r2SCAN+rVV10 run on Ta2Co2GaSb [P-4m2], (001) surface, no spin (remark: may be polar) finished: surface energy per unit area = 2.72 J/m^2
r2SCAN+U+rVV10 run on Li₃O₄V (120) [Pmn2₁] finished: surface energy per unit area = 0.68 J/m^2
DFT (r2SCAN) run on AuHfInPd (331) [F-43m] finished: surface energy per unit area = 1.38 J/m^2
DFT (PBEsol) run on N₆Pt₁₅Rh₄Ti₁₃ (110) [Pm-3m] finished: surface energy per unit area = 2.54 J/m^2